r2SCAN+rVV10 run on monoclinic HfO2(-111) hydroxylated to 2.3 bridged and 2.3 terminal OH groups/nm², Cl atom (bonded to Hf of the surface) of intact adsorbed SiH3Cl, coverage 0.76 × 10¹⁴ cm⁻² (remark: partly dissociated, with a bond stretched by over 18%; at best metastable, as a reacted form is lower) finished: bond length Cl-Hf (to the surface) = 2.55 Å, height above the adsorbate-free surface's top heavy atom = 0.9 Å
r2SCAN+rVV10 run on GaN(10-10), with one F on each top Ga and one H on each top N, Cl atom (in Cl4Hf; bonded to Hf, and to Ga of the surface; accepting an H bond from N) of reacted HfCl4 (turned into Cl4FHf (with F from the slab, on F and Ga)), coverage 1.01 × 10¹⁴ cm⁻² (remark: other products may be lower) finished: bond length Cl-Hf = 2.89 Å, bond length Cl-Ga (to the surface) = 2.19 Å, hydrogen-bond length from H to its acceptor (accepted from N) = 2.47 Å, height above the adsorbate-free surface's top heavy atom = 0.5 Å